First-principles data

## trigonal Y2PBrCl [P3m1, #156]
r2SCAN+rVV10 results
calculated band gap: 0.00 eV

## orthorhombic BaH2I [Amm2, #38]
r2SCAN+rVV10 results
effective mass of electrons along the crystallographic a axis: 0.43 m₀
b-axis electron effective mass: 0.44 m₀

## Ag2Au2Ge [C2/m]
r²SCAN results
principal EFG component Vzz at the Ge site: -3.67 ×10²¹ V/m²
η of the EFG at Ge: 0.17
modulus of the germanium nuclear quadrupole coupling e²Qq/h: 17.4 MHz
highest ν_NQR(Ge): 2.90 MHz

## C7H12Cl3CuNO [P-1]
r2SCAN+rVV10 results
calculated band gap: 1.51 eV

## RhPt4Cu5 [P-1]
r²SCAN results
Rh 4d PDOS at EF (states/eV/Rh atom): 1.46
Pt 5d PDOS at EF (states/eV/Pt atom): 0.67
Cu 3d PDOS at EF (states/eV/Cu atom): 0.22

## tetragonal YbCuAs2 [P4/nmm, #129]
r²SCAN results
5d-projected electron count per Yb site in the occupied bands: 2.1
4f-projected electron count per Yb site in the occupied bands: 13.6
centroid of the occupied Yb 4f PDOS (EF = 0): -0.46 eV
3d-projected electron count per Cu site in the occupied bands: 9.7
centroid of the occupied Cu 3d PDOS (EF = 0): -3.15 eV
4s-projected electron count per As site in the occupied bands: 1.5

## rhombohedral Mg2PSe [R3m, #160]
r²SCAN results
valence-band separation Ev1 − Ev2: 0.00 eV

## orthorhombic Hf2Mo3Al4 [Fmmm, #69]
r²SCAN results
bare Drude plasma energy: 4.15 eV
lowest of the three principal unscreened plasma energies: 3.63 eV
lowest bulk plasmon energy: 18.63 eV
solar-weighted absorptance of an optically thick sample: 40 %
visible light transmission (VLT) through a 10 nm film: 17 %
hyperbolic bandwidth: 0.00 eV

## trigonal NaLi2CeSb2 [P-3m1, #164]
r²SCAN results
electron density-of-states effective mass: 1.4 m₀
electron effective density of states (Nc) at 300 K: 4.3e+19 cm^-3
ΔE to next CB (same spin): 0.01 eV
effective hole mass: 11 m₀
hole DOS mass mdh: 8.1 m₀
effective density of states for holes at T = 300 K: 5.8e+20 cm^-3

## rhombohedral RaPdF6 [R-3m, #166]
r²SCAN results
conduction-band effective mass: 3.00 m₀

## cubic PdCuAg2 [F-43m, #216]
r²SCAN results
Pd 4d PDOS at EF (states/eV/Pd atom): 0.23
Cu 3d PDOS at EF (states/eV/Cu atom): 0.082
Ag 4d PDOS at EF (states/eV/Ag atom): 0.043

## monoclinic SrSi7N10 [Pc, #7]
r²SCAN results
valence-band separation Ev1 − Ev2: 0.00 eV

## trigonal K2RhN2 [P-3m1, #164]
r²SCAN results
volume-specific absorption cross-section σ_abs/V of a small sphere in H₂O (400–700 nm): 28 μm²/μm³
volume-specific absorption cross-section σ_abs/V of a small sphere in H₂O (700–1350 nm): 0.24 μm²/μm³

## tetragonal CaMg4Ag2 [P42/mnm, #136]
r²SCAN results
Re εr at 633 nm wavelength: -19
Im(ε) at 633 nm: 14

## triclinic C12H24Ca2N6NiO24 [P-1, #2]
r2SCAN+U+rVV10 shifted to the HSE06 gap results
principal refractive index at 589 nm (44° from b): 1.52
589 nm refractive index along an indicatrix axis inclined at 39° to a: 1.74
n(589 nm) at 18° from c: 1.78

## WFePd4 [P4/mmm]
r²SCAN results
total DOS at the Fermi energy calculated with SOC: 0.59 per eV per atom

## hexagonal SrCaGa2Sn2 [P63/mmc, #194]
r²SCAN results
modulus of rigidity: 33.0 GPa
modulus of elasticity: 79.7 GPa
Poisson's coefficient ν: 0.21
ρ: 5.19 g/cc
bulk modulus (K): 44.0 GPa
universal anisotropy index (5G_V/GR + KV/KR − 6): 0.24

## monoclinic Li3VCl6 [C2, #5]
r2SCAN+U results
μ_V: 1.76 μ_B

## rhombohedral Hg3CrO2F6 [R-3m, #166]
r2SCAN+U+rVV10 results
atomic volume: 13.8 Å3/atom

## rhombohedral YScZn17 [R3m, #160]
r²SCAN results
atomic volume: 15.2 Å3/atom

## Mg2Pd9Ag [P4/mmm]
r²SCAN results
bulk modulus K: 149 GPa

## Rb2PtNpO6 [I4/mmm]
r²SCAN results
average volume of rubidium atoms by Bader partitioning: 24.4 Å^3
average volume of platinum atoms by Bader partitioning: 18.8 Å^3
average volume of neptunium atoms by Bader partitioning: 13.6 Å^3
average volume of oxygen atoms by Bader partitioning: 14.6 Å^3

## rhombohedral PdCrO2 [R-3m, #166]
r2SCAN+U results
bulk modulus K: 189 GPa

## Nb7Mo [I4/mmm]
r²SCAN results
atomic volume: 17.7 Å3/atom